Simulation summary

According to r2SCAN+rVV10, a surface O atom (bonded to Ga and In, and to Al of the adsorbate; 1.2 Å below the adsorbate-free surface's top heavy atom) beside the adsorbed product of the step O-H* + O-AlEt2* → (O)2AlEt* + C2H6 (earlier: AlEt3 monomer binds at O-H and loses Et as C2H6) on am-InGaZnO4 with a surface OH concentration of 6.9 per nm² (θ = 0.86 nm⁻²) (remark: one small patch, and a learned potential made the glass; the surface is metastable, as it has a lower form; the product may have lower forms) has a bonded O–Ga distance of 1.82 angstrom, a bonded O–In distance of 2.11 angstrom and a r(O_surf–Al_ads) of 1.87 angstrom.